Relaxed structures from a DFT study of Sb on Si's site next to Sb on Si's site in Si (Fd-3m)

They can include metastable forms and reference structures, such as a clean host or a free molecule. Learned potentials proposed many of the starting structures, and made any amorphous part.

A periodic cell (Sb2Si214), relaxed in HSE06:
216
Lattice="16.3327 0 0 0 0 16.3327 0 -16.3327 0" pbc="T T T"
Si 11.555 -15.65 0.682
Si 6.131 -15.648 0.684
Si 3.422 -12.908 0.689
Si 8.843 -12.927 0.683
Si 14.289 -12.916 0.682
Si 0.682 -10.204 0.684
Si 6.131 -10.203 0.683
Si 11.566 -10.204 0.683
Si 3.407 -7.493 0.681
Si 8.842 -7.492 0.683
Si 14.288 -7.492 0.684
Si 0.669 -4.805 0.715
Si 6.132 -4.768 0.681
Si 11.547 -4.783 0.689
Si 3.444 -2.029 0.715
Si 8.843 -2.043 0.684
Si 0.814 -15.496 0.837
Si 14.135 -2.175 0.837
Si 4.767 -14.291 2.042
Si 10.201 -14.288 2.045
Si 2.042 -11.562 2.045
Si 7.486 -11.567 2.044
Si 12.927 -11.562 2.045
Si 4.766 -8.849 2.043
Si 10.206 -8.847 2.044
Si 15.652 -8.85 2.044
Si 7.488 -6.127 2.043
Si 12.93 -6.128 2.042
Si 10.201 -3.403 2.045
Si 7.489 -0.68 2.044
Si 15.635 -14.241 2.091
Si 2.051 -6.147 2.061
Si 4.786 -3.412 2.061
Si 15.664 -3.437 2.083
Si 2.076 -0.693 2.083
Si 12.88 -0.663 2.091
Si 14.289 -15.65 3.416
Si 3.422 -15.643 3.424
Si 8.843 -15.65 3.406
Si 0.683 -12.899 3.433
Si 6.127 -12.928 3.404
Si 11.57 -12.93 3.402
Si 3.405 -10.206 3.405
Si 8.847 -10.208 3.404
Si 14.289 -10.204 3.406
Si 0.679 -7.499 3.414
Si 6.126 -7.486 3.403
Si 11.567 -7.488 3.404
Si 3.403 -4.764 3.406
Si 8.845 -4.766 3.405
Si 14.282 -4.783 3.424
Si 0.679 -2.04 3.418
Si 6.138 -2.04 3.414
Si 11.538 -2.044 3.433
Si 2.042 -14.287 4.771
Si 7.486 -14.289 4.765
Si 12.927 -14.288 4.771
Si 4.764 -11.568 4.764
Si 10.208 -11.569 4.764
Si 15.648 -11.55 4.782
Si 2.045 -8.851 4.77
Si 7.486 -8.847 4.764
Si 12.928 -8.847 4.765
Si 4.766 -6.127 4.765
Si 10.207 -6.125 4.764
Si 15.653 -6.136 4.776
Si 2.045 -3.406 4.77
Si 7.49 -3.406 4.77
Si 12.926 -3.403 4.771
Si 4.775 -0.682 4.776
Si 10.189 -0.676 4.782
Si 15.649 -0.677 4.776
Si 0.682 -15.648 6.129
Si 6.131 -15.649 6.129
Si 11.566 -15.65 6.128
Si 3.405 -12.928 6.127
Si 8.847 -12.929 6.125
Si 14.289 -12.927 6.128
Si 0.682 -10.202 6.13
Si 6.125 -10.208 6.125
Si 11.568 -10.208 6.125
Si 3.405 -7.487 6.125
Si 8.847 -7.486 6.125
Si 14.288 -7.492 6.129
Si 0.681 -4.766 6.127
Si 6.126 -4.766 6.125
Si 11.567 -4.766 6.127
Si 3.405 -2.042 6.127
Si 8.841 -2.043 6.13
Si 14.288 -2.043 6.129
Si 4.766 -14.289 7.483
Si 10.206 -14.289 7.485
Si 15.652 -14.288 7.483
Si 2.045 -11.563 7.481
Si 7.486 -11.568 7.485
Si 12.928 -11.567 7.485
Si 15.651 -8.853 7.48
Si 4.765 -8.847 7.485
Si 10.208 -8.847 7.485
Si 2.044 -6.128 7.482
Si 7.486 -6.126 7.486
Si 12.928 -6.127 7.483
Si 4.767 -3.405 7.482
Si 10.202 -3.406 7.481
Si 15.651 -3.406 7.482
Si 2.045 -0.679 7.482
Si 7.492 -0.679 7.48
Si 12.928 -0.68 7.483
Si 3.407 -15.652 8.84
Si 8.842 -15.649 8.841
Si 14.288 -15.648 8.841
Si 0.679 -12.919 8.834
Si 6.126 -12.93 8.846
Si 11.567 -12.928 8.845
Si 3.405 -10.208 8.845
Si 8.847 -10.208 8.846
Si 14.288 -10.203 8.841
Si 0.685 -7.504 8.828
Si 6.125 -7.486 8.846
Si 11.569 -7.486 8.846
Si 3.406 -4.767 8.839
Si 8.847 -4.766 8.845
Si 14.291 -4.768 8.84
Si 0.684 -2.045 8.834
Si 6.144 -2.046 8.828
Si 11.558 -2.04 8.834
Si 2.051 -14.272 10.186
Si 7.488 -14.289 10.205
Si 12.93 -14.291 10.204
Si 4.766 -11.567 10.206
Si 10.207 -11.568 10.207
Si 15.654 -11.556 10.196
Si 2.044 -8.85 10.204
Si 7.486 -8.847 10.206
Si 12.928 -8.849 10.205
Si 15.65 -6.156 10.177
Si 4.763 -6.124 10.208
Si 10.206 -6.127 10.206
Si 2.044 -3.404 10.194
Si 7.49 -3.405 10.204
Si 12.911 -3.412 10.186
Si 4.795 -0.678 10.177
Si 10.195 -0.682 10.196
Si 15.654 -0.682 10.192
Si 0.669 -15.618 11.527
Si 11.547 -15.643 11.55
Si 14.282 -12.908 11.549
Si 0.698 -4.814 11.519
Si 3.453 -2.059 11.519
Si 14.257 -2.029 11.527
Si 6.132 -15.652 11.565
Si 3.403 -12.927 11.568
Si 8.845 -12.928 11.567
Si 0.681 -10.205 11.566
Si 6.126 -10.208 11.567
Si 11.567 -10.206 11.567
Si 3.406 -7.493 11.566
Si 8.847 -7.487 11.567
Si 14.291 -7.493 11.565
Si 6.132 -4.767 11.566
Si 11.566 -4.764 11.568
Si 8.844 -2.042 11.566
Si 15.518 -3.559 12.773
Si 2.198 -0.547 12.773
Si 4.786 -14.272 12.921
Si 10.201 -14.287 12.929
Si 15.664 -14.25 12.896
Si 2.045 -11.563 12.926
Si 7.49 -11.563 12.927
Si 12.926 -11.562 12.929
Si 4.767 -8.85 12.927
Si 10.202 -8.851 12.927
Si 15.651 -8.851 12.926
Si 2.044 -6.138 12.928
Si 7.489 -6.128 12.927
Si 12.911 -6.147 12.921
Si 4.777 -3.404 12.928
Si 10.202 -3.406 12.926
Si 7.49 -0.679 12.926
Si 12.889 -0.693 12.896
Si 14.135 -15.496 14.157
Sb 0.813 -2.174 14.158
Si 3.444 -15.618 14.303
Si 8.843 -15.648 14.29
Si 0.679 -12.914 14.292
Si 6.138 -12.919 14.292
Si 11.538 -12.899 14.288
Si 3.405 -10.205 14.29
Si 8.841 -10.202 14.29
Si 14.287 -10.204 14.29
Si 0.684 -7.498 14.288
Si 6.144 -7.505 14.286
Si 11.558 -7.499 14.292
Si 3.453 -4.814 14.273
Si 8.844 -4.766 14.29
Si 14.257 -4.805 14.303
Si 6.137 -2.045 14.288
Si 11.553 -2.04 14.292
Si 2.076 -14.25 15.64
Si 12.889 -3.437 15.64
Si 7.489 -14.288 15.653
Si 12.88 -14.241 15.67
Si 4.775 -11.556 15.651
Si 10.189 -11.55 15.657
Si 15.649 -11.556 15.655
Si 2.045 -8.851 15.653
Si 7.492 -8.853 15.653
Si 12.928 -8.85 15.653
Si 4.795 -6.156 15.654
Si 10.195 -6.136 15.651
Si 15.654 -6.141 15.651
Si 7.49 -3.406 15.653
Si 4.78 -0.682 15.651
Si 10.196 -0.677 15.655
Si 2.198 -3.559 15.786
Sb 15.52 -0.548 15.784

A periodic cell (Sb2Si214, charge +1, net moment 1 μB), relaxed in HSE06:
216
Lattice="16.3327 0 0 0 0 16.3327 0 -16.3327 0" pbc="T T T"
Si 11.549 -15.653 0.679
Si 6.139 -15.649 0.683
Si 3.454 -12.878 0.697
Si 8.844 -12.926 0.681
Si 14.256 -12.884 0.667
Si 0.683 -10.194 0.683
Si 6.142 -10.191 0.685
Si 11.556 -10.194 0.679
Si 3.407 -7.488 0.681
Si 8.842 -7.491 0.682
Si 14.287 -7.49 0.682
Si 0.679 -4.784 0.679
Si 6.139 -4.777 0.679
Si 11.538 -4.795 0.686
Si 3.448 -2.077 0.667
Si 8.843 -2.046 0.682
Sb 0.805 -15.528 0.805
Si 14.139 -2.194 0.815
Si 4.779 -14.29 2.042
Si 10.2 -14.286 2.046
Si 2.042 -11.554 2.042
Si 7.489 -11.566 2.044
Si 4.767 -8.844 2.044
Si 10.201 -8.842 2.045
Si 15.65 -8.843 2.046
Si 2.046 -6.132 2.046
Si 7.49 -6.132 2.045
Si 12.925 -6.133 2.043
Si 10.2 -3.407 2.043
Si 7.49 -0.682 2.046
Si 12.908 -11.545 2.051
Si 4.788 -3.425 2.051
Si 15.666 -3.448 2.076
Si 12.885 -0.667 2.076
Si 15.517 -14.138 2.195
Si 2.195 -0.816 2.195
Si 8.844 -15.652 3.406
Si 14.256 -15.665 3.448
Si 6.131 -12.926 3.407
Si 11.563 -12.928 3.405
Si 3.407 -10.202 3.407
Si 8.846 -10.206 3.405
Si 14.289 -10.2 3.407
Si 0.681 -7.488 3.406
Si 6.126 -7.487 3.405
Si 11.565 -7.488 3.406
Si 3.405 -4.77 3.405
Si 8.845 -4.768 3.406
Si 14.281 -4.788 3.425
Si 0.667 -2.077 3.448
Si 11.545 -2.051 3.425
Si 6.133 -2.043 3.407
Si 3.455 -15.635 3.454
Si 0.697 -12.878 3.454
Si 2.042 -14.29 4.779
Si 7.489 -14.289 4.767
Si 12.908 -14.281 4.788
Si 4.764 -11.568 4.764
Si 10.205 -11.566 4.767
Si 15.647 -11.537 4.795
Si 2.044 -8.844 4.767
Si 7.486 -8.847 4.766
Si 12.926 -8.845 4.767
Si 4.767 -6.128 4.767
Si 10.207 -6.126 4.766
Si 15.654 -6.138 4.776
Si 2.051 -3.425 4.788
Si 7.488 -3.406 4.767
Si 12.928 -3.405 4.769
Si 4.795 -0.686 4.795
Si 10.194 -0.679 4.776
Si 15.653 -0.679 4.784
Si 11.556 -15.654 6.138
Si 0.683 -15.649 6.138
Si 6.142 -15.648 6.142
Si 3.407 -12.926 6.131
Si 8.846 -12.927 6.126
Si 14.29 -12.925 6.133
Si 0.685 -10.19 6.142
Si 6.126 -10.207 6.125
Si 11.567 -10.207 6.126
Si 3.406 -7.487 6.126
Si 8.846 -7.486 6.126
Si 14.287 -7.49 6.131
Si 0.679 -4.777 6.138
Si 6.126 -4.766 6.126
Si 11.566 -4.767 6.128
Si 3.407 -2.043 6.133
Si 8.843 -2.045 6.131
Si 14.286 -2.046 6.132
Si 4.767 -14.289 7.488
Si 10.201 -14.287 7.49
Si 15.65 -14.287 7.49
Si 2.044 -11.566 7.488
Si 7.486 -11.567 7.486
Si 12.926 -11.565 7.488
Si 4.766 -8.847 7.486
Si 10.207 -8.846 7.486
Si 15.65 -8.842 7.491
Si 2.045 -6.132 7.49
Si 7.486 -6.126 7.486
Si 12.927 -6.126 7.486
Si 4.768 -3.406 7.488
Si 10.206 -3.406 7.487
Si 15.652 -3.406 7.488
Si 2.046 -0.682 7.49
Si 7.491 -0.682 7.491
Si 12.926 -0.681 7.488
Si 3.406 -15.652 8.844
Si 8.842 -15.65 8.842
Si 14.287 -15.65 8.843
Si 0.681 -12.926 8.844
Si 6.126 -12.927 8.846
Si 11.565 -12.926 8.844
Si 3.406 -10.206 8.846
Si 8.846 -10.207 8.846
Si 14.287 -10.201 8.842
Si 0.683 -7.491 8.842
Si 6.126 -7.486 8.846
Si 11.567 -7.486 8.847
Si 3.406 -4.768 8.844
Si 8.847 -4.766 8.847
Si 14.289 -4.767 8.844
Si 0.682 -2.046 8.843
Si 6.132 -2.045 8.842
Si 11.566 -2.044 8.844
Si 2.046 -14.286 10.2
Si 7.49 -14.287 10.201
Si 12.925 -14.29 10.2
Si 4.767 -11.566 10.205
Si 10.207 -11.567 10.207
Si 15.654 -11.556 10.194
Si 2.045 -8.843 10.201
Si 7.487 -8.846 10.207
Si 12.927 -8.846 10.206
Si 4.766 -6.126 10.207
Si 10.207 -6.126 10.207
Si 15.648 -6.142 10.19
Si 2.043 -3.407 10.2
Si 7.487 -3.406 10.206
Si 12.926 -3.407 10.202
Si 4.777 -0.679 10.194
Si 10.19 -0.685 10.19
Si 15.649 -0.683 10.194
Si 0.679 -15.653 11.549
Si 11.537 -15.647 11.537
Si 14.281 -12.908 11.545
Si 0.686 -4.795 11.537
Si 3.425 -2.051 11.545
Si 6.138 -15.654 11.556
Si 3.405 -12.928 11.563
Si 8.845 -12.926 11.565
Si 0.679 -10.194 11.556
Si 6.126 -10.207 11.567
Si 11.566 -10.205 11.566
Si 3.406 -7.488 11.565
Si 8.847 -7.486 11.567
Si 14.289 -7.489 11.565
Si 6.128 -4.767 11.566
Si 11.568 -4.764 11.568
Si 8.844 -2.044 11.565
Si 14.29 -2.042 11.554
Si 4.788 -14.281 12.908
Si 10.2 -14.289 12.925
Si 15.665 -14.256 12.884
Si 7.488 -11.565 12.926
Si 12.928 -11.563 12.928
Si 2.051 -11.545 12.908
Si 4.768 -8.845 12.926
Si 10.206 -8.846 12.927
Si 15.652 -8.844 12.926
Si 2.043 -6.133 12.925
Si 7.487 -6.126 12.927
Si 12.926 -6.131 12.926
Si 15.635 -3.454 12.878
Si 4.77 -3.405 12.928
Si 10.202 -3.407 12.926
Si 2.077 -0.667 12.884
Si 7.489 -0.681 12.926
Si 12.878 -0.697 12.878
Si 14.138 -15.517 14.138
Si 0.816 -2.195 14.138
Si 3.448 -15.666 14.256
Si 8.843 -15.65 14.287
Si 0.667 -12.885 14.256
Si 6.133 -12.925 14.289
Si 11.545 -12.908 14.281
Si 3.407 -10.2 14.289
Si 8.842 -10.201 14.287
Si 14.286 -10.2 14.286
Si 0.682 -7.49 14.287
Si 6.132 -7.49 14.287
Si 11.566 -7.489 14.289
Si 3.425 -4.788 14.281
Si 8.844 -4.767 14.289
Si 14.29 -4.779 14.29
Si 6.132 -2.046 14.286
Si 11.554 -2.042 14.29
Si 2.194 -14.138 15.517
Sb 15.528 -0.805 15.527
Si 4.795 -11.538 15.646
Si 10.191 -6.142 15.647
Si 15.649 -6.139 15.649
Si 12.878 -3.454 15.635
Si 10.194 -0.683 15.649
Si 7.49 -14.287 15.65
Si 12.884 -14.256 15.665
Si 10.194 -11.556 15.654
Si 15.653 -11.549 15.653
Si 2.046 -8.843 15.65
Si 7.491 -8.842 15.65
Si 12.926 -8.844 15.652
Si 4.777 -6.139 15.654
Si 2.077 -3.448 15.665
Si 7.488 -3.407 15.652
Si 4.784 -0.679 15.653

A periodic cell (Sb2Si214, charge +2), relaxed in HSE06:
216
Lattice="16.3327 0 0 0 0 16.3327 0 -16.3327 0" pbc="T T T"
Si 0.683 -15.647 0.685
Si 6.132 -15.647 0.685
Si 11.566 -15.65 0.682
Si 3.408 -12.925 0.683
Si 8.847 -12.927 0.68
Si 14.289 -12.927 0.682
Si 0.683 -10.203 0.685
Si 6.127 -10.207 0.681
Si 11.566 -10.208 0.68
Si 3.406 -7.487 0.682
Si 8.846 -7.488 0.681
Si 14.286 -7.493 0.685
Si 0.681 -4.769 0.683
Si 6.126 -4.767 0.682
Si 11.563 -4.769 0.683
Si 3.408 -2.042 0.683
Si 8.842 -2.044 0.685
Si 14.286 -2.044 0.685
Si 4.769 -14.286 2.039
Si 10.206 -14.288 2.04
Si 15.652 -14.286 2.039
Si 2.046 -11.561 2.037
Si 7.487 -11.567 2.04
Si 12.927 -11.567 2.04
Si 15.65 -8.852 2.037
Si 4.766 -8.847 2.042
Si 10.206 -8.848 2.04
Si 2.044 -6.128 2.04
Si 7.486 -6.127 2.042
Si 12.925 -6.13 2.039
Si 4.767 -3.405 2.04
Si 10.2 -3.407 2.037
Si 15.65 -3.408 2.037
Si 2.047 -0.678 2.037
Si 7.491 -0.678 2.037
Si 12.925 -0.68 2.039
Si 3.408 -15.649 3.393
Si 8.843 -15.647 3.395
Si 14.285 -15.646 3.393
Si 0.679 -12.915 3.388
Si 6.126 -12.927 3.401
Si 11.565 -12.926 3.398
Si 3.406 -10.206 3.401
Si 8.846 -10.207 3.401
Si 14.286 -10.204 3.395
Si 0.685 -7.502 3.387
Si 6.126 -7.487 3.401
Si 11.566 -7.488 3.401
Si 3.408 -4.769 3.398
Si 8.845 -4.767 3.401
Si 14.288 -4.769 3.393
Si 0.683 -2.044 3.387
Si 6.141 -2.046 3.387
Si 11.554 -2.04 3.388
Si 2.053 -14.265 4.737
Si 15.654 -11.554 4.749
Si 15.643 -6.156 4.732
Si 2.041 -3.402 4.746
Si 12.904 -3.414 4.737
Si 4.795 -0.671 4.732
Si 10.193 -0.682 4.749
Si 15.653 -0.682 4.738
Si 7.488 -14.286 4.758
Si 12.926 -14.287 4.755
Si 4.768 -11.564 4.759
Si 10.206 -11.567 4.76
Si 2.044 -8.849 4.76
Si 7.486 -8.847 4.761
Si 12.925 -8.85 4.758
Si 4.765 -6.127 4.762
Si 10.203 -6.129 4.759
Si 7.487 -3.405 4.76
Si 0.665 -15.616 6.074
Si 6.134 -15.649 6.119
Si 11.542 -15.641 6.099
Si 3.407 -12.922 6.121
Si 8.844 -12.925 6.119
Si 14.28 -12.903 6.099
Si 0.681 -10.205 6.12
Si 6.126 -10.206 6.121
Si 11.563 -10.205 6.119
Si 3.408 -7.491 6.119
Si 8.845 -7.487 6.121
Si 14.288 -7.495 6.119
Si 0.697 -4.816 6.072
Si 6.13 -4.769 6.119
Si 11.561 -4.768 6.121
Si 3.455 -2.058 6.072
Si 8.844 -2.042 6.12
Si 14.255 -2.026 6.074
Si 15.513 -3.551 7.337
Si 2.19 -0.541 7.337
Si 15.667 -14.24 7.449
Si 12.879 -0.696 7.449
Si 4.791 -14.265 7.475
Si 10.198 -14.286 7.483
Si 2.048 -11.56 7.479
Si 7.49 -11.561 7.481
Si 12.925 -11.559 7.482
Si 10.2 -8.851 7.481
Si 15.65 -8.851 7.481
Si 4.767 -8.849 7.483
Si 12.904 -6.151 7.475
Si 2.041 -6.142 7.487
Si 7.488 -6.128 7.483
Si 4.781 -3.402 7.487
Si 10.199 -3.409 7.479
Si 7.49 -0.678 7.481
Si 14.143 -15.504 8.708
Sb 0.793 -2.154 8.734
Si 8.842 -15.647 8.844
Si 0.68 -12.905 8.848
Si 6.139 -12.915 8.849
Si 11.538 -12.899 8.837
Si 3.408 -10.205 8.846
Si 8.842 -10.203 8.844
Si 14.286 -10.203 8.844
Si 0.683 -7.502 8.845
Si 6.141 -7.502 8.842
Si 11.554 -7.5 8.849
Si 3.455 -4.816 8.831
Si 8.844 -4.769 8.846
Si 6.141 -2.044 8.845
Si 11.544 -2.041 8.848
Si 3.454 -15.616 8.862
Si 14.255 -4.814 8.862
Si 7.488 -14.286 10.208
Si 2.078 -14.24 10.193
Si 12.877 -14.239 10.224
Si 4.778 -11.554 10.206
Si 10.192 -11.553 10.212
Si 15.65 -11.553 10.21
Si 2.047 -8.851 10.21
Si 7.491 -8.852 10.21
Si 12.925 -8.849 10.208
Si 4.795 -6.156 10.217
Si 10.193 -6.139 10.206
Si 15.653 -6.15 10.207
Si 7.49 -3.408 10.21
Si 12.879 -3.439 10.193
Si 4.789 -0.682 10.207
Si 10.192 -0.679 10.21
Si 2.19 -3.551 10.347
Sb 15.539 -0.568 10.321
Si 11.552 -15.653 11.568
Si 6.134 -15.646 11.575
Si 3.428 -12.903 11.58
Si 8.845 -12.927 11.571
Si 14.292 -12.913 11.568
Si 0.683 -10.203 11.574
Si 6.132 -10.204 11.574
Si 11.566 -10.206 11.571
Si 3.408 -7.495 11.572
Si 8.843 -7.493 11.574
Si 14.285 -7.495 11.575
Si 0.665 -4.814 11.605
Si 6.134 -4.769 11.572
Si 11.542 -4.789 11.58
Si 3.453 -2.026 11.605
Si 8.842 -2.044 11.574
Si 0.82 -15.504 11.717
Si 14.142 -2.181 11.718
Si 4.772 -14.287 12.934
Si 10.203 -14.286 12.935
Si 2.045 -11.559 12.935
Si 7.488 -11.567 12.933
Si 12.925 -11.564 12.935
Si 4.769 -8.85 12.935
Si 10.206 -8.849 12.933
Si 15.652 -8.849 12.935
Si 7.489 -6.13 12.935
Si 12.926 -6.133 12.934
Si 10.198 -3.406 12.935
Si 7.489 -0.68 12.935
Si 15.636 -14.239 12.983
Si 2.053 -6.151 12.956
Si 4.79 -3.414 12.956
Si 15.667 -3.439 12.981
Si 2.078 -0.696 12.981
Si 12.877 -0.664 12.983
Si 14.292 -15.653 14.308
Si 3.428 -15.641 14.318
Si 8.845 -15.65 14.294
Si 0.69 -12.899 14.322
Si 6.129 -12.926 14.295
Si 11.567 -12.928 14.293
Si 3.408 -10.205 14.297
Si 8.847 -10.208 14.294
Si 14.289 -10.206 14.294
Si 0.679 -7.5 14.306
Si 6.127 -7.488 14.294
Si 11.565 -7.49 14.295
Si 3.407 -4.768 14.299
Si 8.844 -4.769 14.297
Si 14.28 -4.789 14.318
Si 11.538 -2.051 14.322
Si 0.68 -2.041 14.316
Si 6.139 -2.04 14.306
Si 2.045 -14.286 15.662
Si 7.488 -14.288 15.654
Si 12.925 -14.286 15.657
Si 4.767 -11.567 15.654
Si 10.207 -11.568 15.653
Si 15.648 -11.553 15.668
Si 2.046 -8.851 15.66
Si 7.487 -8.848 15.654
Si 12.927 -8.849 15.654
Si 4.768 -6.129 15.657
Si 10.206 -6.128 15.654
Si 15.654 -6.139 15.667
Si 2.048 -3.409 15.661
Si 7.49 -3.407 15.66
Si 12.925 -3.406 15.662
Si 4.778 -0.682 15.667
Si 10.192 -0.676 15.668
Si 15.65 -0.679 15.668

A periodic cell (Sb2Si214, charge +2), relaxed in HSE06:
216
Lattice="16.3327 0 0 0 0 16.3327 0 -16.3327 0" pbc="T T T"
Si 6.141 -15.65 0.682
Si 11.544 -15.653 0.679
Si 3.455 -12.878 0.696
Si 8.845 -12.925 0.68
Si 14.255 -12.879 0.665
Si 0.683 -10.192 0.682
Si 6.141 -10.192 0.685
Si 11.554 -10.193 0.678
Si 3.408 -7.488 0.681
Si 8.842 -7.491 0.682
Si 14.286 -7.49 0.683
Si 0.68 -4.789 0.679
Si 6.14 -4.778 0.678
Si 11.538 -4.795 0.69
Si 3.454 -2.078 0.665
Si 8.843 -2.046 0.683
Sb 0.793 -15.539 0.793
Si 14.143 -2.19 0.819
Si 4.781 -14.292 2.04
Si 10.199 -14.285 2.047
Si 2.041 -11.552 2.04
Si 7.488 -11.565 2.043
Si 4.767 -8.845 2.043
Si 10.201 -8.842 2.046
Si 15.65 -8.842 2.046
Si 2.048 -6.134 2.047
Si 7.491 -6.132 2.046
Si 12.925 -6.134 2.044
Si 10.199 -3.408 2.044
Si 7.491 -0.683 2.046
Si 12.904 -11.542 2.052
Si 15.668 -3.453 2.078
Si 4.791 -3.428 2.052
Si 12.88 -0.665 2.078
Si 15.513 -14.142 2.19
Si 2.19 -0.819 2.19
Si 8.845 -15.652 3.407
Si 6.13 -12.925 3.407
Si 11.561 -12.926 3.406
Si 3.408 -10.203 3.407
Si 8.845 -10.206 3.406
Si 14.288 -10.198 3.407
Si 0.681 -7.488 3.407
Si 6.127 -7.487 3.406
Si 11.564 -7.488 3.408
Si 3.407 -4.772 3.406
Si 8.844 -4.769 3.408
Si 14.28 -4.79 3.428
Si 11.543 -2.052 3.428
Si 6.135 -2.045 3.407
Si 14.255 -15.667 3.453
Si 3.455 -15.636 3.455
Si 0.697 -12.877 3.455
Si 0.666 -2.078 3.453
Si 2.041 -14.292 4.78
Si 7.488 -14.289 4.767
Si 12.904 -14.28 4.79
Si 4.766 -11.567 4.765
Si 10.203 -11.564 4.768
Si 15.643 -11.537 4.795
Si 2.044 -8.845 4.767
Si 7.486 -8.847 4.766
Si 12.925 -8.844 4.769
Si 4.768 -6.129 4.768
Si 10.206 -6.126 4.767
Si 15.654 -6.139 4.778
Si 2.053 -3.428 4.79
Si 7.489 -3.408 4.769
Si 12.926 -3.406 4.772
Si 4.795 -0.69 4.795
Si 10.194 -0.678 4.778
Si 15.653 -0.679 4.788
Si 11.554 -15.654 6.139
Si 0.683 -15.65 6.14
Si 6.141 -15.648 6.14
Si 3.408 -12.925 6.129
Si 8.845 -12.926 6.126
Si 14.288 -12.925 6.134
Si 0.685 -10.192 6.14
Si 6.126 -10.207 6.126
Si 11.566 -10.206 6.126
Si 3.406 -7.487 6.126
Si 8.846 -7.487 6.126
Si 14.287 -7.49 6.132
Si 0.679 -4.778 6.139
Si 6.127 -4.767 6.126
Si 11.565 -4.768 6.129
Si 3.408 -2.045 6.134
Si 8.843 -2.046 6.132
Si 14.285 -2.048 6.133
Si 4.767 -14.289 7.487
Si 10.2 -14.286 7.49
Si 15.65 -14.286 7.49
Si 2.044 -11.565 7.487
Si 7.486 -11.566 7.485
Si 12.925 -11.563 7.488
Si 4.767 -8.847 7.485
Si 10.206 -8.846 7.486
Si 15.65 -8.842 7.49
Si 2.047 -6.132 7.49
Si 7.487 -6.126 7.486
Si 12.927 -6.126 7.487
Si 4.769 -3.408 7.488
Si 10.207 -3.406 7.487
Si 15.652 -3.407 7.488
Si 2.047 -0.683 7.49
Si 7.491 -0.683 7.49
Si 12.925 -0.681 7.488
Si 3.408 -15.652 8.844
Si 8.842 -15.65 8.842
Si 14.286 -15.65 8.842
Si 0.681 -12.925 8.844
Si 6.127 -12.926 8.845
Si 11.564 -12.924 8.844
Si 3.406 -10.206 8.845
Si 8.846 -10.206 8.845
Si 14.287 -10.2 8.842
Si 0.683 -7.49 8.842
Si 6.127 -7.487 8.845
Si 11.567 -7.486 8.847
Si 3.408 -4.769 8.844
Si 8.847 -4.766 8.847
Si 14.289 -4.767 8.845
Si 0.683 -2.046 8.842
Si 6.133 -2.046 8.842
Si 11.566 -2.044 8.845
Si 2.048 -14.285 10.198
Si 7.49 -14.286 10.2
Si 12.925 -14.288 10.198
Si 4.768 -11.565 10.203
Si 10.207 -11.565 10.206
Si 15.654 -11.554 10.193
Si 2.047 -8.842 10.2
Si 7.487 -8.846 10.206
Si 12.927 -8.845 10.206
Si 4.767 -6.126 10.206
Si 10.207 -6.126 10.206
Si 15.648 -6.14 10.192
Si 2.045 -3.408 10.198
Si 7.488 -3.406 10.206
Si 12.925 -3.408 10.203
Si 4.779 -0.678 10.193
Si 10.193 -0.685 10.192
Si 15.65 -0.682 10.192
Si 0.68 -15.653 11.543
Si 11.538 -15.642 11.537
Si 14.28 -12.904 11.542
Si 0.69 -4.795 11.537
Si 3.429 -2.052 11.542
Si 6.14 -15.654 11.554
Si 3.407 -12.926 11.56
Si 8.845 -12.925 11.563
Si 0.679 -10.193 11.554
Si 6.127 -10.206 11.565
Si 11.565 -10.203 11.564
Si 3.408 -7.488 11.563
Si 8.847 -7.486 11.566
Si 14.289 -7.487 11.565
Si 6.13 -4.768 11.564
Si 11.568 -4.765 11.567
Si 8.846 -2.044 11.565
Si 14.292 -2.041 11.551
Si 4.791 -14.28 12.904
Si 10.199 -14.288 12.925
Si 15.668 -14.254 12.879
Si 7.489 -11.563 12.924
Si 12.927 -11.56 12.926
Si 2.053 -11.542 12.904
Si 4.77 -8.844 12.924
Si 10.207 -8.845 12.926
Si 15.652 -8.844 12.925
Si 2.045 -6.134 12.924
Si 7.488 -6.126 12.926
Si 12.925 -6.13 12.924
Si 15.636 -3.455 12.877
Si 4.772 -3.406 12.926
Si 10.203 -3.408 12.924
Si 2.079 -0.665 12.879
Si 7.489 -0.681 12.925
Si 12.878 -0.696 12.877
Si 14.143 -15.513 14.142
Si 0.82 -2.19 14.142
Si 3.454 -15.667 14.254
Si 8.843 -15.649 14.286
Si 0.666 -12.879 14.255
Si 6.135 -12.925 14.287
Si 11.543 -12.904 14.28
Si 3.408 -10.198 14.288
Si 8.843 -10.2 14.286
Si 14.285 -10.198 14.284
Si 0.683 -7.49 14.286
Si 6.133 -7.49 14.286
Si 11.566 -7.487 14.288
Si 3.429 -4.79 14.28
Si 8.846 -4.767 14.288
Si 14.292 -4.781 14.292
Si 6.134 -2.048 14.284
Si 11.552 -2.041 14.292
Si 2.19 -14.143 15.513
Sb 15.54 -0.793 15.539
Si 7.491 -14.286 15.649
Si 4.795 -11.538 15.642
Si 2.047 -8.842 15.649
Si 7.491 -8.842 15.649
Si 10.192 -6.14 15.647
Si 15.65 -6.14 15.65
Si 12.878 -3.455 15.636
Si 10.192 -0.682 15.65
Si 12.88 -14.255 15.667
Si 10.194 -11.554 15.654
Si 15.653 -11.544 15.653
Si 12.925 -8.844 15.651
Si 4.779 -6.139 15.654
Si 2.078 -3.453 15.667
Si 7.489 -3.408 15.651
Si 4.789 -0.679 15.653
